Crystal	System	Functional	Remark	Result
(0001) face of alpha-quartz SiO2 bearing 9.7 geminal silanols per square nanometer	etch step (*O)2SiF2 + HBr(g) → (*O)SiBrF2 + *OH (HBr breaking the Si-O back bond), in-plane cell area of 1.44 nm²	HSE06-D3(BJ)//r²SCAN+rVV10	-	calculated thin-slab energy gap before the reaction step, taking surface states into account 7.41 eV; vacuum-aligned HOMO level of the starting slab -9.11 eV; lowest unoccupied level of the slab relative to the vacuum level before reaction -1.70 eV; calculated E_g of the thin slab at the TS, surface states included 6.49 eV; calculated E_g of the thin slab with adsorbed products, surface states included 7.05 eV
F/Si(110) at a coverage of one F on every top-layer Si atom	etch step (*Si)(*SiF)2SiF + H(g) → (*SiF)2SiHF + *Si• (H• breaking the Si-Si back bond), in-plane cell area of 1.25 nm²	r²SCAN+rVV10	its k-points omit Γ, so the gap may be too wide	calculated thin-slab energy gap before the reaction step, taking surface states into account 2.00 eV; calculated E_g of the thin slab with adsorbed products, surface states included 1.11 eV
Si0.5Ge0.5(100) surface with OH on the Si atom and H on the Ge atom of every dimer, on alternating sides of the dimer row	etch step (*Ge)(*GeH)(*Si)Si(OH) + HCl(g) → (*Ge)(*GeH)(*Si)SiCl + H2O(g) (HCl replacing OH), attack on the 1.66 Å bond of Si, initial distances to O, Si, Ge and Ge of 1.66, 2.36, 2.40 and 2.47 Å respectively, 1.22 nm² slab cell	r²SCAN+rVV10	its k-points omit Γ, so the gap may be too wide; one random arrangement of the alloy	calculated thin-slab energy gap before the reaction step, taking surface states into account 1.49 eV; calculated E_g of the thin slab at the TS, surface states included 1.48 eV; calculated band gap E_g of the thin slab after reaction (surface states included, any gas-phase product removed) 1.51 eV
a-Si3N4 (NH2 areal density = 4.3 nm⁻², NH areal density = 4.3 nm⁻²)	etch step (*N)2(*NH)SiF + HF(g) → (*N)2SiF2 + *NH2 (HF breaking the Si-N back bond (to *NH), with a neighbouring group of the surface as the proton's relay), site: Si, initial bonds: F 1.61 Å, N 1.70 Å, N 1.78 Å, N 1.82 Å, bond broken: 1.70 Å, cell area: 1.16 nm²	HSE06-D3(BJ)//r²SCAN+rVV10	one patch of a glass that a learned potential made; one site of one small amorphous model; the surface is metastable, as it has a lower form	calculated thin-slab energy gap before the reaction step, taking surface states into account 4.58 eV; vacuum-aligned HOMO level of the starting slab -5.38 eV; lowest unoccupied level of the slab relative to the vacuum level before reaction -0.80 eV
Ge(111), with one H on each top Ge atom	etch step (*Ge)3GeF + H2O(g) → (*Ge)2GeF(OH) + *GeH (H2O breaking the Ge-Ge back bond), 1.25 nm² cell	HSE06-D3(BJ)//r²SCAN+rVV10	its k-points omit Γ, so the gap may be too wide	calculated thin-slab energy gap before the reaction step, taking surface states into account 1.82 eV; vacuum-aligned HOMO level of the starting slab -5.18 eV; lowest unoccupied level of the slab relative to the vacuum level before reaction -3.36 eV; calculated E_g of the thin slab at the TS, surface states included 1.79 eV; calculated E_g of the thin slab with adsorbed products, surface states included 1.89 eV